Relaxed structures from a DFT study of these cases:
- an O vacancy with added H near the interface of amorphous Al2O3 on amorphous SiO2
- an O vacancy near the interface of amorphous Al2O3 on amorphous SiO2

They can include metastable forms and reference structures, such as a clean host or a free molecule. Learned potentials proposed many of the starting structures, and made any amorphous part.

A periodic cell (Al52HO147Si35, charge +3), relaxed in r2SCAN:
235
Lattice="11 0 0 0 11 0 0 0 24.3453" pbc="T T T"
Al 5.427 1.048 0.096
Al 2.553 2.92 0.116
O 2.988 6.365 0.163
Si 7.166 7.438 0.265
O 1.086 1.989 0.36
Si 8.96 5.165 0.426
O 4.262 8.772 0.398
O 4.098 2.133 0.525
Al 6.118 4.868 0.59
O 2.356 10.317 0.565
Al 0.854 0.252 0.716
Al 10.569 2.843 0.847
Al 9.963 7.756 1.104
O 9.542 1.544 1.235
O 7.74 4.363 1.212
O 8.186 8.322 1.223
O 6.13 6.63 1.295
Al 3.829 10.165 1.509
O 2.001 7.996 1.642
O 5.24 0.208 1.715
O 2.703 3.748 1.748
O 9.63 6.066 1.651
Al 2.521 6.337 1.913
O 5.515 4.088 2.036
Al 4.226 2.963 2.161
O 10.985 3.622 2.397
O 10.667 8.518 2.445
O 0.686 10.899 2.486
Al 8.58 1.266 2.595
Al 1.399 9.242 2.731
Al 7.745 9.093 2.812
O 7.575 10.816 2.802
Al 7.174 4.063 3.014
Al 10.368 5.181 3.022
O 1.325 5.609 3.014
Al 5.571 6.707 3.039
O 3.207 9.953 3.136
Al 5.967 0.86 3.246
O 7.149 2.241 3.159
Al 1.592 3.737 3.16
O 3.805 6.505 3.205
O 4.441 2.013 3.638
O 6.38 8.201 3.585
O 8.799 4.418 3.711
Al 0.386 0.867 3.905
O 1.638 2.071 3.939
O 9.673 1.368 4.005
O 6.295 5.405 4.024
O 8.768 8.491 4.089
Al 10.449 7.968 4.194
O 1.158 8.555 4.324
O 2.808 4.101 4.437
O 10.277 6.244 4.428
Al 2.983 5.82 4.723
Al 3.866 10.345 4.72
O 5.6 10.899 4.726
Al 3.141 2.392 4.991
Al 7.439 8.12 5.276
Al 9.092 5.182 5.354
Al 9.448 2.35 5.455
O 0.366 10.897 5.453
O 3.037 0.629 5.633
O 10.795 3.433 5.59
O 3.425 8.885 5.652
Al 6.117 5.826 5.81
O 7.894 6.433 5.804
O 4.294 5.64 5.893
O 8.246 3.538 6.036
Al 1.638 8.478 5.983
O 8 9.806 6.012
O 1.939 6.685 6.089
O 5.909 7.611 6.214
O 10.51 8.449 6.16
Al 6.587 10.864 6.242
Al 9.779 10.307 6.329
Al 1.646 0.26 6.639
O 9.473 1.105 6.71
O 3.367 3.001 6.787
O 10.041 5.517 6.924
Al 4.573 8.496 6.9
O 6.008 4.469 7.097
O 6.768 1.372 7.175
Al 7.087 3.125 7.241
Al 10.835 4.001 7.215
O 5.462 9.973 7.185
Al 4.245 4.507 7.31
Al 10.122 7.18 7.332
O 1.796 9.672 7.475
Al 1.901 6.03 7.728
O 1.194 1.505 7.792
O 1.394 4.361 7.926
O 10.194 10.313 8.098
Al 10.386 1.186 8.356
Al 2.346 2.86 8.36
O 10.014 3.003 8.431
O 3.509 5.862 8.407
O 0.602 7.085 8.382
O 8.983 7.773 8.55
O 4.062 8.753 8.658
O 7.474 10.166 8.684
Al 5.801 9.526 8.91
Al 7.129 0.905 8.964
O 8.166 5.143 8.958
Al 8.996 9.465 9.037
O 7.087 2.856 9.119
O 4.101 3.612 9.104
Al 2.593 9.601 9.085
Al 7.774 6.746 9.35
O 6.337 7.862 9.539
O 5.574 0.241 9.645
Al 8.849 3.689 9.565
O 8.779 1.154 9.772
O 2.908 0.133 9.945
Al 5.669 3.585 9.966
O 1.793 2.785 10.125
Al 0.51 7.22 10.104
O 0.144 0.622 10.206
Al 3.715 5.327 10.175
O 1.815 8.55 10.425
O 5.524 5.253 10.511
O 1.889 6.094 10.521
O 9.322 9.743 10.711
Si 9.681 0.284 10.881
Al 4.461 0.65 10.94
Al 1.683 1.173 10.925
O 9.8 3.914 11.027
O 7.741 6.717 11.146
O 4.089 7.086 11.092
Al 5.912 7.043 11.159
O 10.275 7.189 11.232
O 5.411 2.363 11.286
Si 2.567 7.394 11.38
Al 1.372 3.748 11.607
O 3.192 4.237 11.798
O 7.495 3.722 12.064
O 3.125 0.979 12.158
Si 8.992 7 12.178
H 5.572 9.579 12.181
O 5.402 10.596 12.162
O 9.564 0.795 12.384
O 0.794 2.142 12.358
Si 9.055 4.15 12.457
Si 6.225 2.929 12.648
O 6.023 8.138 12.6
O 0.813 4.924 12.733
O 2.01 7.37 12.856
O 9.074 5.637 13.04
O 8.586 8.194 13.179
Si 10.452 1.805 13.303
O 6.71 1.61 13.425
O 5.258 3.954 13.439
Si 3.634 4.1 13.408
O 9.611 3.145 13.567
Si 5.947 0.207 13.652
Si 1.534 6.002 13.687
Si 3.16 1.134 13.818
Si 7.106 8.474 13.805
O 3.038 2.732 14.05
O 2.969 5.348 14.185
O 6.919 10.068 14.157
O 4.571 0.566 14.391
O 2.026 0.22 14.455
O 10.688 1.134 14.721
O 0.497 6.535 14.753
O 6.903 7.698 15.179
Si 0.884 0.484 15.597
Si 10.869 6.534 16.242
O 0.434 10.147 16.314
O 9.728 5.398 16.403
O 10.172 7.962 16.548
O 1.469 1.524 16.636
Si 6.802 7.85 16.809
O 1.117 6.303 17.214
O 5.302 7.405 17.183
O 7.127 9.417 17.206
Si 10.641 9.249 17.407
O 7.684 6.682 17.475
O 8.092 1.193 17.565
O 1.751 3.81 17.624
Si 8.749 5.496 17.711
O 8.095 4.006 17.902
Si 1.76 2.265 18.029
O 3.119 8.399 17.965
Si 7.928 10.601 18.049
O 9.434 10.047 18.086
Si 1.848 5.292 18.229
O 3.391 5.777 18.286
Si 4.171 7.206 18.291
O 3.221 1.869 18.606
Si 7.939 2.522 18.562
O 0.589 8.806 18.622
O 9.675 6.076 18.913
Si 2.11 8.97 19.088
O 0.676 1.805 19.16
O 6.46 2.278 19.208
O 2.424 10.512 19.335
O 7.198 10.745 19.497
O 1.057 5.257 19.644
Si 3.25 0.799 19.826
O 9.004 2.466 19.805
O 4.758 7.356 19.815
Si 6.26 0.934 20.112
O 4.748 0.401 20.154
Si 10.618 5.778 20.201
O 2.361 8.091 20.419
Si 0.78 1.485 20.769
O 9.681 4.766 21.032
O 2.385 1.401 21.085
Si 3.728 7.523 21.06
Si 9.526 3.195 21.171
O 0.054 0.148 21.302
O 10.968 6.914 21.254
O 6.585 1.295 21.631
O 0.009 2.66 21.559
O 3.48 6.167 21.882
O 4.311 8.608 22.116
O 9.923 9.021 22.103
O 8.479 2.93 22.37
Si 10.998 7.878 22.526
Si 10.133 10.557 22.51
O 8.724 0.322 22.665
Si 7.708 1.563 22.745
O 1.492 8.338 22.942
O 2.601 4.075 23.232
Si 3.542 5.366 23.274
Si 5.106 9.182 23.359
O 5.141 10.754 23.369
O 6.52 8.399 23.535
O 5.075 4.961 23.618
O 7.948 6.18 23.927
O 10.419 7.241 23.908
O 10.795 10.512 23.975
O 6.939 1.781 24.154
O 10.039 4.175 24.204
Al 2.482 8.357 24.323

A periodic cell (Al52HO147Si35, charge +3), relaxed in r2SCAN:
235
Lattice="11 0 0 0 11 0 0 0 24.3453" pbc="T T T"
Al 5.442 1.041 0.095
Al 2.575 2.926 0.101
O 2.986 6.364 0.15
Si 7.2 7.456 0.262
O 1.109 2.002 0.365
Si 8.981 5.176 0.427
O 4.257 8.773 0.355
O 4.117 2.138 0.52
Al 6.122 4.882 0.584
O 2.352 10.315 0.57
Al 0.856 0.264 0.706
Al 10.598 2.862 0.848
Al 9.991 7.747 1.111
O 9.571 1.564 1.236
O 7.747 4.377 1.194
O 8.221 8.329 1.226
O 6.157 6.641 1.28
Al 3.834 10.155 1.497
O 1.998 7.993 1.635
O 5.247 0.188 1.704
O 2.712 3.76 1.733
O 9.643 6.067 1.667
Al 2.544 6.343 1.903
O 5.52 4.091 2.02
Al 4.232 2.969 2.158
O 0.015 3.663 2.391
O 10.672 8.523 2.453
O 0.685 10.906 2.476
Al 8.576 1.28 2.573
Al 1.402 9.249 2.726
Al 7.772 9.1 2.814
O 7.588 10.822 2.792
Al 7.169 4.066 3.004
Al 10.344 5.173 3.048
Al 5.589 6.72 3.024
O 7.14 2.244 3.141
O 1.405 5.628 3.096
O 3.213 9.942 3.125
Al 5.968 0.848 3.235
Al 1.615 3.742 3.16
O 3.832 6.522 3.171
O 4.437 1.99 3.618
O 6.402 8.207 3.572
O 8.79 4.413 3.713
Al 0.366 0.87 3.893
O 9.663 1.395 3.989
O 1.611 2.083 3.954
O 6.291 5.404 4.001
O 8.781 8.505 4.106
Al 10.457 7.97 4.206
O 1.159 8.57 4.321
O 2.865 4.073 4.41
O 10.277 6.244 4.439
Al 2.939 5.818 4.655
Al 3.867 10.327 4.715
O 5.599 10.89 4.717
Al 3.141 2.369 4.975
Al 7.44 8.115 5.279
Al 9.416 2.369 5.442
Al 9.092 5.176 5.373
O 0.339 10.899 5.434
O 3.024 0.615 5.617
O 10.723 3.508 5.581
O 3.416 8.873 5.647
O 4.259 5.663 5.848
Al 6.093 5.827 5.78
O 7.875 6.419 5.784
O 8.208 3.545 6.036
Al 1.632 8.478 5.979
O 7.992 9.802 6.026
O 1.898 6.68 6.064
O 5.899 7.605 6.191
O 10.522 8.448 6.175
Al 6.574 10.856 6.244
Al 9.762 10.315 6.326
Al 1.622 0.258 6.615
O 9.464 1.12 6.689
O 3.338 2.989 6.774
Al 4.566 8.479 6.894
O 10.004 5.545 6.972
O 5.963 4.469 7.062
O 6.756 1.371 7.159
Al 7.036 3.122 7.225
Al 10.783 4.013 7.231
Al 4.204 4.511 7.244
O 5.451 9.953 7.171
Al 10.143 7.205 7.375
O 1.762 9.677 7.453
Al 1.868 6.014 7.684
O 1.152 1.509 7.757
O 1.355 4.349 7.915
O 10.151 10.333 8.098
Al 10.359 1.195 8.349
Al 2.305 2.834 8.333
O 9.955 3.007 8.428
O 3.461 5.801 8.366
O 0.62 7.066 8.434
O 8.957 7.802 8.533
O 4.012 8.746 8.63
O 7.424 10.182 8.73
Al 5.737 9.557 8.923
Al 7.058 0.925 8.971
O 8.067 5.151 9.017
Al 8.958 9.489 9.045
O 7.024 2.884 9.101
O 4.069 3.582 9.116
Al 2.564 9.626 9.063
Al 7.74 6.789 9.315
O 5.462 0.313 9.521
O 6.284 7.859 9.492
Al 8.778 3.675 9.563
O 8.69 1.191 9.816
O 2.844 0.175 9.875
Al 5.645 3.639 9.998
O 1.715 2.807 10.095
Al 3.55 5.123 10.102
O 0.068 0.678 10.187
Al 0.611 7.243 10.161
O 1.795 8.638 10.457
O 5.309 5.339 10.562
O 2.128 6.237 10.552
O 9.305 9.764 10.714
Si 9.62 0.315 10.893
Al 4.444 0.629 10.924
Al 1.644 1.169 10.884
O 9.734 3.893 11.02
O 7.7 6.825 11.118
Al 5.858 7.062 11.119
O 10.278 7.16 11.181
O 5.371 2.397 11.268
Si 2.68 7.583 11.437
O 4.228 7.691 11.367
Al 1.283 3.696 11.621
O 3.104 4.137 11.785
O 5.403 10.623 11.998
O 3.045 0.969 12.109
O 7.419 3.731 12.062
Si 8.99 7.01 12.125
O 9.537 0.779 12.418
O 0.732 2.139 12.363
Si 8.982 4.147 12.44
O 0.755 4.996 12.616
Si 6.176 2.876 12.656
O 1.977 7.413 12.857
O 9.01 5.65 12.99
O 6.113 7.616 12.997
O 8.632 8.221 13.137
Si 10.402 1.817 13.325
O 6.663 1.55 13.406
O 5.197 3.911 13.438
Si 3.576 4.029 13.389
H 5.234 7.649 13.401
Si 5.874 0.105 13.451
O 9.553 3.161 13.56
Si 1.491 6.017 13.625
Si 3.126 1.068 13.771
Si 7.27 8.442 13.971
O 2.995 2.668 14.052
O 2.909 5.314 14.117
O 6.828 9.983 14.1
O 4.526 0.457 14.291
O 1.963 0.184 14.413
O 0.462 6.492 14.733
O 10.68 1.217 14.767
O 7.24 7.747 15.386
Si 0.875 0.493 15.59
Si 10.866 6.522 16.239
O 0.363 10.171 16.293
O 9.691 5.425 16.428
O 1.551 1.46 16.65
O 10.19 7.957 16.567
Si 6.902 7.861 16.983
O 5.375 7.368 17.148
O 1.123 6.271 17.196
Si 10.658 9.25 17.421
O 7.123 9.43 17.404
O 1.702 3.778 17.61
O 8.153 1.186 17.659
O 7.733 6.701 17.72
Si 8.794 5.486 17.795
O 3.163 8.324 17.906
Si 1.777 2.239 18.035
O 8.132 4.001 17.953
Si 1.882 5.261 18.194
O 3.44 5.709 18.178
Si 4.217 7.137 18.235
O 9.47 10.013 18.172
Si 7.981 10.613 18.184
Si 7.982 2.528 18.627
O 0.66 8.809 18.589
O 3.24 1.926 18.658
O 9.788 5.991 18.966
Si 2.188 8.96 19.024
O 0.688 1.757 19.155
O 2.541 10.505 19.189
O 6.495 2.302 19.255
O 7.284 10.8 19.644
O 1.187 5.266 19.663
Si 3.292 0.783 19.809
O 4.784 7.275 19.767
O 9.042 2.488 19.872
O 4.79 0.416 20.172
Si 6.29 0.98 20.185
Si 10.743 5.743 20.247
O 2.435 8.135 20.388
Si 0.784 1.393 20.755
Si 3.782 7.519 21.023
O 2.381 1.267 21.083
O 9.848 4.733 21.127
O 0.007 0.062 21.227
Si 9.603 3.171 21.242
O 0.056 6.924 21.261
O 0.062 2.558 21.606
O 6.562 1.398 21.701
O 3.488 6.189 21.875
O 4.42 8.602 22.046
O 9.902 8.972 22.156
O 8.55 2.916 22.441
Si 0.042 7.876 22.541
Si 10.112 10.528 22.486
O 8.697 0.29 22.63
Si 7.733 1.566 22.79
O 1.529 8.389 22.916
O 2.631 4.074 23.211
Si 3.556 5.378 23.259
Si 5.129 9.189 23.333
O 5.141 10.762 23.353
O 5.094 4.986 23.602
O 6.552 8.434 23.552
O 8.004 6.216 23.92
O 10.52 7.224 23.94
O 10.807 10.558 23.934
O 6.982 1.746 24.215
O 10.072 4.197 24.212
Al 2.48 8.367 24.321

A periodic cell (Al52HO147Si35, charge +3), relaxed in r2SCAN:
235
Lattice="11 0 0 0 11 0 0 0 24.3453" pbc="T T T"
Al 5.45 1.043 0.117
Al 2.581 2.923 0.124
O 3 6.36 0.171
Si 7.193 7.449 0.256
O 1.114 1.999 0.378
Si 8.988 5.178 0.423
O 4.265 8.768 0.387
O 4.121 2.132 0.545
Al 6.137 4.874 0.583
O 2.346 10.305 0.592
Al 0.856 0.264 0.716
Al 10.604 2.861 0.857
Al 9.992 7.752 1.092
O 7.761 4.373 1.203
O 8.219 8.331 1.213
O 9.578 1.563 1.255
O 6.159 6.637 1.287
Al 3.842 10.164 1.499
O 5.255 0.195 1.734
O 9.645 6.074 1.665
O 2.012 7.986 1.652
O 2.728 3.76 1.759
Al 2.556 6.339 1.923
O 5.535 4.09 2.029
Al 4.248 2.965 2.177
O 0.03 3.66 2.4
O 10.682 8.533 2.428
O 0.69 10.921 2.492
Al 8.587 1.28 2.592
Al 1.413 9.263 2.711
Al 7.78 9.105 2.798
O 7.59 10.825 2.813
Al 7.186 4.064 3.005
Al 10.363 5.181 3.036
Al 5.6 6.717 3.026
O 1.403 5.63 3.1
O 3.213 9.963 3.129
O 7.153 2.244 3.164
Al 1.628 3.752 3.181
O 3.842 6.529 3.201
Al 5.982 0.846 3.267
O 6.426 8.2 3.572
O 4.455 1.999 3.65
O 8.807 4.419 3.711
Al 0.386 0.888 3.906
O 9.674 1.388 4.009
O 1.638 2.096 3.975
O 6.3 5.404 4.014
O 8.804 8.535 4.093
Al 10.471 7.981 4.176
O 1.165 8.585 4.311
O 2.876 4.101 4.44
O 10.284 6.259 4.424
Al 2.958 5.841 4.694
Al 3.849 10.366 4.71
O 5.594 10.879 4.761
Al 3.162 2.4 5.007
Al 7.475 8.124 5.256
Al 9.112 5.177 5.362
Al 9.429 2.367 5.457
O 0.361 10.918 5.454
O 3.039 0.643 5.647
O 10.753 3.487 5.578
O 3.413 8.905 5.648
Al 6.121 5.826 5.783
O 7.908 6.433 5.782
O 4.27 5.721 5.907
O 8.223 3.548 6.031
Al 1.608 8.503 5.978
O 7.985 9.802 6.036
O 1.915 6.715 6.093
O 5.943 7.618 6.178
O 10.53 8.466 6.165
Al 9.772 10.331 6.329
Al 6.555 10.836 6.295
Al 1.632 0.298 6.64
O 9.463 1.127 6.715
O 3.37 3.021 6.796
Al 4.592 8.457 6.823
O 10.048 5.542 6.937
O 5.976 4.476 7.05
O 6.749 1.374 7.17
Al 7.051 3.132 7.221
Al 10.836 4.019 7.216
Al 4.225 4.548 7.307
Al 10.112 7.205 7.338
O 5.418 9.923 7.267
O 1.792 9.703 7.466
Al 1.875 6.059 7.726
O 1.175 1.55 7.781
O 1.401 4.386 7.912
O 10.215 10.338 8.09
Al 10.37 1.221 8.375
Al 2.346 2.883 8.368
O 9.99 3.041 8.425
O 3.489 5.923 8.428
O 0.584 7.107 8.409
O 8.946 7.815 8.52
O 3.913 8.622 8.637
O 7.514 10.221 8.687
O 8.091 5.193 8.88
Al 7.128 0.963 8.978
Al 9.03 9.495 9.043
Al 5.892 9.599 8.973
O 7.07 2.891 9.1
O 4.088 3.67 9.103
Al 2.433 9.645 9.117
H 4.024 7.807 9.167
Al 7.713 6.795 9.301
Al 8.807 3.766 9.523
O 6.243 7.896 9.517
O 5.54 0.306 9.552
O 8.774 1.18 9.789
O 2.872 0.153 9.88
Al 5.659 3.597 10
O 1.785 2.833 10.121
Al 0.485 7.19 10.139
O 0.132 0.659 10.188
Al 3.684 5.297 10.201
O 5.494 5.269 10.533
O 1.775 8.551 10.45
O 1.876 6.095 10.551
O 9.354 9.764 10.708
Si 9.68 0.31 10.901
Al 4.457 0.623 10.934
Al 1.664 1.216 10.915
O 9.716 3.984 10.993
O 4.062 7.163 10.973
O 7.738 6.779 11.065
Al 5.9 6.992 11.244
O 5.358 2.36 11.256
O 10.259 7.196 11.261
Si 2.556 7.404 11.413
Al 1.385 3.773 11.638
O 3.198 4.256 11.819
O 7.427 3.667 12.041
O 5.33 10.552 11.988
O 3.049 0.983 12.102
Si 8.941 7.023 12.168
O 0.756 2.193 12.335
O 9.6 0.785 12.414
Si 8.965 4.159 12.427
Si 6.197 2.81 12.652
O 0.805 4.95 12.749
O 5.983 7.629 12.85
O 2.061 7.352 12.902
O 8.968 5.645 13.009
O 8.528 8.212 13.153
O 6.677 1.454 13.338
Si 10.441 1.854 13.315
Si 5.837 0.03 13.441
Si 3.638 4.049 13.44
O 9.558 3.171 13.529
O 5.247 3.838 13.473
Si 1.551 5.984 13.731
Si 3.121 1.083 13.768
Si 7.04 8.324 13.861
O 2.982 2.686 14.024
O 6.736 9.906 14.108
O 2.97 5.296 14.222
O 4.52 0.49 14.281
O 1.954 0.197 14.4
O 10.71 1.278 14.768
O 0.52 6.525 14.798
O 7.094 7.655 15.31
Si 0.875 0.506 15.589
Si 10.87 6.529 16.281
O 0.332 10.188 16.279
O 9.712 5.41 16.433
O 10.181 7.958 16.586
O 1.573 1.447 16.659
Si 6.858 7.829 16.903
O 5.345 7.347 17.19
O 1.108 6.28 17.265
O 7.115 9.402 17.329
Si 10.635 9.268 17.415
O 8.11 1.177 17.634
O 1.706 3.775 17.619
O 7.72 6.689 17.653
Si 8.771 5.477 17.77
O 8.111 3.988 17.933
O 3.139 8.325 17.937
Si 1.781 2.235 18.041
Si 7.937 10.59 18.131
Si 1.864 5.249 18.238
O 9.44 10.025 18.158
O 3.416 5.71 18.257
Si 4.196 7.14 18.273
Si 7.957 2.516 18.607
O 0.635 8.847 18.594
O 3.24 1.923 18.675
O 9.743 5.983 18.966
Si 2.16 8.966 19.044
O 0.686 1.75 19.159
O 2.525 10.506 19.233
O 6.48 2.29 19.263
O 7.235 10.765 19.595
O 1.137 5.215 19.692
Si 3.28 0.788 19.834
O 4.761 7.302 19.807
O 9.024 2.481 19.855
O 4.772 0.413 20.205
Si 6.279 0.954 20.174
Si 10.695 5.731 20.245
O 2.392 8.132 20.411
Si 0.776 1.406 20.761
Si 3.743 7.527 21.046
O 2.372 1.294 21.103
O 9.79 4.738 21.135
Si 9.573 3.17 21.226
O 0.017 0.072 21.259
O 0.029 6.917 21.251
O 0.038 2.574 21.594
O 6.576 1.343 21.697
O 3.47 6.188 21.895
O 4.357 8.608 22.092
O 9.904 8.972 22.165
O 8.53 2.908 22.434
Si 0.028 7.857 22.536
Si 10.12 10.524 22.506
O 8.708 0.284 22.666
Si 7.731 1.553 22.789
O 1.511 8.357 22.946
O 2.629 4.071 23.236
Si 3.557 5.372 23.272
Si 5.116 9.186 23.351
O 5.13 10.758 23.391
O 6.538 8.421 23.544
O 5.095 4.978 23.611
O 7.984 6.198 23.921
O 10.485 7.19 23.923
O 10.806 10.535 23.962
O 6.981 1.75 24.215
O 10.077 4.191 24.218
Al 2.491 8.342 24.331

A periodic cell (Al52HO147Si35, charge +3), relaxed in r2SCAN:
235
Lattice="11 0 0 0 11 0 0 0 24.3453" pbc="T T T"
Al 5.417 1.044 0.113
Al 2.545 2.921 0.122
O 2.974 6.366 0.17
Si 7.167 7.44 0.267
O 1.085 1.984 0.386
Si 8.958 5.167 0.419
O 4.263 8.766 0.435
O 4.085 2.132 0.536
Al 6.102 4.867 0.571
O 2.36 10.315 0.579
Al 0.859 0.244 0.732
Al 10.569 2.845 0.856
Al 9.961 7.749 1.116
O 7.727 4.364 1.19
O 8.184 8.317 1.236
O 9.535 1.556 1.251
O 6.128 6.624 1.287
Al 3.817 10.153 1.539
O 1.966 7.984 1.647
O 5.218 0.204 1.733
O 9.621 6.06 1.658
O 2.692 3.761 1.756
Al 2.518 6.332 1.918
O 5.504 4.075 2.012
Al 4.212 2.961 2.17
O 10.996 3.648 2.398
O 10.639 8.501 2.476
O 0.672 10.874 2.498
Al 8.555 1.257 2.593
Al 7.745 9.083 2.83
Al 1.372 9.216 2.759
O 7.558 10.805 2.812
Al 7.147 4.049 2.989
Al 10.329 5.168 3.03
Al 5.554 6.706 3.025
O 1.371 5.623 3.113
O 7.124 2.231 3.156
Al 1.589 3.722 3.178
O 3.795 6.513 3.197
O 3.184 9.918 3.16
Al 5.944 0.846 3.26
O 4.43 2.007 3.647
O 6.378 8.186 3.59
O 8.771 4.404 3.692
Al 0.36 0.848 3.911
O 1.624 2.045 3.931
O 9.649 1.349 4.003
O 6.26 5.386 3.999
O 8.756 8.509 4.136
Al 10.421 7.947 4.223
O 2.806 4.074 4.448
O 10.235 6.227 4.424
O 1.124 8.529 4.356
Al 2.876 5.818 4.687
Al 3.84 10.299 4.747
O 5.57 10.867 4.731
Al 3.125 2.368 4.992
Al 9.023 5.18 5.333
Al 7.41 8.115 5.302
Al 9.429 2.316 5.459
O 0.327 10.871 5.462
O 3.016 0.607 5.64
O 10.807 3.346 5.612
O 3.372 8.859 5.697
Al 6.048 5.832 5.764
O 7.834 6.417 5.779
O 4.212 5.692 5.859
O 8.223 3.518 5.999
Al 1.568 8.451 6.025
O 7.976 9.787 6.064
O 1.818 6.674 6.191
O 5.871 7.597 6.214
Al 6.554 10.839 6.248
O 10.501 8.395 6.258
Al 9.748 10.278 6.378
Al 1.616 0.248 6.629
O 9.46 1.094 6.732
O 3.341 2.996 6.778
O 9.968 5.466 6.881
Al 4.538 8.458 6.933
O 5.94 4.471 7.021
O 6.746 1.36 7.128
Al 7.008 3.108 7.14
Al 10.779 3.963 7.213
O 5.459 9.922 7.191
Al 4.168 4.551 7.257
Al 10.035 7.108 7.427
O 1.716 9.663 7.483
O 1.19 1.493 7.796
Al 1.762 6.008 7.825
O 1.337 4.307 7.948
O 10.14 10.332 8.15
Al 10.414 1.19 8.35
Al 2.35 2.854 8.354
O 3.422 5.906 8.382
O 9.96 2.989 8.48
O 8.823 7.813 8.508
O 0.324 6.729 8.649
O 3.997 8.774 8.665
O 7.431 10.234 8.808
Al 5.736 9.599 8.948
Al 7.059 0.971 8.98
O 7.052 2.927 8.992
O 8.193 5.211 8.984
Al 2.557 9.638 9.044
O 4.086 3.688 9.052
Al 8.948 9.468 9.091
Al 7.635 6.787 9.342
O 5.414 0.392 9.438
Al 8.736 3.681 9.572
O 6.229 7.924 9.571
O 2.813 0.132 9.916
Al 5.663 3.661 9.867
O 8.603 1.296 9.993
O 1.873 2.799 10.142
Al 3.751 5.364 10.11
O 0.042 0.748 10.178
Al 10.957 5.991 10.279
O 5.566 5.339 10.401
O 1.766 5.919 10.531
O 1.755 8.615 10.454
H 0.808 8.75 10.675
O 9.345 9.802 10.74
O 9.99 4.438 10.836
Si 9.61 0.36 10.935
Al 4.47 0.673 10.888
Al 1.656 1.175 10.877
O 3.921 7.053 10.986
O 7.728 6.816 11.116
O 5.511 2.45 11.165
Al 5.82 7.101 11.197
O 10.301 7.225 11.282
Si 2.372 7.274 11.307
Al 1.7 3.656 11.73
O 7.741 3.677 11.741
O 3.412 4.287 11.752
O 5.463 10.696 11.923
O 3.135 1.082 12.071
Si 8.941 7.119 12.175
O 0.863 2.138 12.333
Si 9.183 4.315 12.334
O 9.686 0.761 12.479
Si 6.437 2.906 12.466
O 0.984 4.829 12.785
O 1.927 7.327 12.817
O 5.939 7.786 12.787
O 9.041 5.726 13.032
O 6.879 1.575 13.224
O 8.521 8.279 13.175
Si 10.541 1.862 13.303
O 5.544 3.986 13.312
Si 5.984 0.177 13.365
O 9.717 3.237 13.357
Si 3.922 4.18 13.35
Si 3.27 1.22 13.728
Si 1.685 5.952 13.724
Si 7.006 8.427 13.825
O 3.206 2.842 13.934
O 3.214 5.428 14.1
O 6.819 10.028 14.069
O 4.687 0.662 14.219
O 2.103 0.379 14.416
O 10.809 1.393 14.79
O 0.688 6.385 14.858
O 6.983 7.731 15.262
Si 0.982 0.594 15.59
O 0.439 10.226 16.182
Si 10.968 6.52 16.301
O 9.799 5.413 16.453
O 10.299 7.981 16.48
O 1.625 1.492 16.719
Si 6.863 7.87 16.874
O 5.388 7.347 17.261
Si 10.706 9.31 17.309
O 7.126 9.443 17.289
O 1.151 6.334 17.359
O 7.798 6.742 17.549
O 8.135 1.228 17.597
O 1.761 3.819 17.664
Si 8.811 5.511 17.755
O 8.128 4.032 17.927
O 3.188 8.372 17.959
O 9.48 10.07 17.998
Si 1.826 2.281 18.1
Si 7.976 10.63 18.067
Si 1.898 5.282 18.315
Si 4.228 7.184 18.336
O 3.445 5.753 18.351
O 0.665 8.917 18.53
Si 7.979 2.55 18.594
O 3.281 1.961 18.733
O 9.747 6.025 18.976
Si 2.173 9.004 19.042
O 0.725 1.792 19.205
O 6.504 2.301 19.248
O 2.531 10.54 19.274
O 7.297 10.787 19.546
O 1.128 5.212 19.742
O 9.046 2.503 19.84
Si 3.313 0.806 19.872
O 4.768 7.37 19.874
Si 6.318 0.951 20.144
O 4.812 0.396 20.181
Si 10.681 5.747 20.267
O 2.361 8.141 20.4
Si 0.808 1.438 20.807
O 2.408 1.318 21.146
O 9.76 4.755 21.136
Si 3.698 7.545 21.079
Si 9.571 3.182 21.227
O 0.049 0.105 21.308
O 0.011 6.93 21.272
O 0.042 2.607 21.615
O 6.599 1.321 21.671
O 3.421 6.182 21.887
O 9.902 8.999 22.149
O 4.271 8.606 22.166
O 8.514 2.915 22.422
Si 10.127 10.54 22.53
Si 0.009 7.879 22.551
O 8.721 0.307 22.694
Si 7.722 1.559 22.788
O 1.496 8.365 22.953
O 2.588 4.075 23.239
Si 3.519 5.374 23.27
Si 5.096 9.182 23.387
O 5.134 10.752 23.387
O 6.514 8.404 23.545
O 5.06 4.979 23.599
O 7.962 6.196 23.921
O 10.452 7.224 23.934
O 10.795 10.51 23.994
O 6.941 1.767 24.195
O 10.051 4.181 24.217
Al 2.48 8.364 24.338
